Computed values

Crystal, Case, Method, Wire grid's extinction ratio at 225 nm [dB], Wire grid's transmittance at 225 nm [%]
strontium carbide-I, "gap: HSE06, wavelength: 225, period: 100, width: 30, height: 150", "Meep, on r2SCAN with the gap of HSE06", 7.8, 70